Computed values

first saddle point along the Al–O bond-breaking path for Al(OH)F(H$_{2}$O)-OAl(OH)$_{2}$(H$_{2}$O) (Al$_{2}$O$_{3}$ cluster model) + HF + H$_{3}$O⁺ in water, 3 further explicit waters, etchant at 1 mol/L, its parts already together, a path on which the metal first binds the new group; at this point: Al-F forms
functional: B3LYP-D4/C-PCM
Al-O distance (bond to the leaving group): 1.814 Å
magnitude of the imaginary frequency: 119 cm-1
Al-F distance (forming bond): 2.617 Å
angle between the forming bond and the bond to the leaving group: 79 degrees

the reactant complex of the gas-phase ligand exchange MoO2(acac)2 + AlCl3 → MoO2(acac)Cl + Al(acac)Cl2, singlet; acac: acetylacetonate
functional: ωB97X-V
Al-O distance (bond that the reaction forms): 3.37 Å
Al-O Mayer bond order (bond that the reaction forms): 0.00

vapor-phase conversion of Al(C$_{2}$H$_{5}$)$_{3}$ to Al(CH$_{3}$C(O)O)(C$_{2}$H$_{5}$)$_{2}$ by protonolysis with CH$_{3}$C(O)OH (byproduct C$_{2}$H$_{6}$)
functional: ωB97X-D3(BJ)
Al-O distance (new bond in the first product): 1.92 Å
Al-O Mayer bond order (new bond in the first product): 1.22
Hirshfeld charge on the Al in the first product: 0.54 e
H-C distance (new bond in the second product): 1.10 Å
H-C Mayer bond order (new bond in the second product): 0.98